Calculated properties

Formula, Method, Remark, "Reaction energy E_rxn, non-interacting separate adsorbates [eV]"
reaction Ti(N(CH3)2)2(NH3)* → Ti(N(CH3)2)2* + NH3* on N/Ti-terminated TiN(100), RPBE//rev-vdW-DF2, this method puts whole depositions too far uphill, -0.01
CH3NC(CH3)NCH2* dissociation to CH3NC(CH3)NCH* + H* at the (111) surface of rhodium, rev-vdW-DF2, not checked against measurements, -0.03